Simulation summary

formula; system; method; remark; result
diamond-cubic Ge; As_{Ge}-V_{Ge} pair, spin magnetic moments of 0 and 1 μB in charge states -1 and -2, respectively; HISS; "the spin is unsure; this method missed its lab check"; "transition level above valence band (-1/-2) 0.55 eV; transition level below conduction band (-1/-2) 0.52 eV"
diffusion of the pair of substitutional Mg and a vacancy on Cu sites along the Σ5 (310)[001] symmetric tilt grain boundary in θ-CuAl2; -; RPBE; "not checked against measurements; the defect's lowest form includes an antisite, and might come apart; a path might leave an antisite behind; a lower path may exist"; "migration barrier (along [001]) 1.38 eV; migration barrier (along [1-30]) 2.23 eV; migration barrier in the easiest direction minus the bulk's 0.44 eV; migration barrier in the easiest direction minus the bulk's, plus the segregation energy -0.03 eV"